DFT results

1. Sc₅Co₄Cu (space group P4/mmm), (1 0 1)-oriented surface, 12.0 Å film: DFT-LDA electron work function 3.68 eV
2. ScHfAu₄ (space group C2/m), (0 1 0)-oriented surface, 3.5 Å film: GGA-PBEsol electron work function 4.24 eV
3. Al₄HfZr₂C₆ (space group R3̄m), (0001)-oriented surface, 16.3 Å film: r2SCAN meta-GGA (remark: doubtful) electron work function 4.28 eV
4. Nb4CrN5 (space group I4/m), (001) surface, 8.6 Å film: r2SCAN+rVV10 electron work function 3.06 eV
5. TiTaCu (space group P4/nmm), (1 0 0)-oriented surface, 6.4 Å film: r2SCAN meta-GGA electron work function 3.58 eV
6. Ba₃Al₂GeSi (space group Imm2), (0 1 0)-oriented surface, 12.5 Å film: GGA-PBEsol electron work function 3.07 eV
7. FeRhPdZn (space group F4̄3m), (1 1 0)-oriented surface, 8.4 Å film: r2SCAN+rVV10 electron work function 4.73 eV
8. BaRu2Ge2 (space group Fddd), (010) surface, 15.7 Å film: r2SCAN+SOC electron work function 3.84 eV
9. Y₂ScZn (space group P4mm), (1 1 0)-oriented surface, 7.3 Å film: HISS electron work function 3.01 eV
10. Hf₃Al₂ (space group P4₂/mnm), (1 0 0)-oriented surface, 7.5 Å film: HISS electron work function 3.84 eV
11. Mn3Co (space group Fm-3m), (110) surface, 7.9 Å film: r2SCAN meta-GGA electron work function 3.89 eV
12. Pt₅Pd₃ (space group P4/mmm), (1 1 0)-oriented surface, 9.8 Å film: r2SCAN+rVV10 electron work function 5.51 eV
13. MnPt₆Zn₅ (space group Cmmm), (0 1 0)-oriented surface, 18.1 Å film: HSE06 hybrid DFT (remark: not the ground state) electron work function 4.58 eV
14. Pd4Ag (space group R-3m), (10-11) surface, 4.8 Å film: r2SCAN meta-GGA electron work function 5.00 eV
15. ordered W₀.₅Mo₀.₅Ru₃ (space group P3̄m1), (101̄1)-oriented surface, 8.3 Å film: HSE06 hybrid DFT electron work function 4.75 eV
16. AgZnGa (space group P3m1), (112̄0)-oriented surface, 4.4 Å film: r2SCAN meta-GGA electron work function 4.36 eV
17. ScIrO₄ (space group P2₁/c), (0 0 1)-oriented surface, 10.6 Å film: GGA-PBEsol electron work function 5.53 eV
18. Pd₂Ni₃ (space group R3̄m), (101̄1)-oriented surface, 6.8 Å film: vdW-DF2 electron work function 5.27 eV
19. Co₄Pd₃ (space group Immm), (1 0 0)-oriented surface, 6.5 Å film: r2SCAN meta-GGA electron work function 4.43 eV
20. FePt₄Zn (space group P4/mmm), (1 1 0)-oriented surface, 5.8 Å film: r2SCAN meta-GGA electron work function 5.20 eV
21. ZrCoGe (space group Pnma), (001) surface, 10.7 Å film: GGA-PBEsol electron work function 3.57 eV
22. Be2Hf (space group P6/mmm), (11-20) surface, 11.3 Å film: r2SCAN meta-GGA electron work function 4.35 eV
23. W2ReS4Se2 (space group Cm), sheet, 2 layers: DFT-LDA (remark: doubtful) electron work function 4.30 eV
24. YCoAl₂, thin (001)-oriented layer, about 14 Å thick: BEEF-vdW electron work function 4.17 eV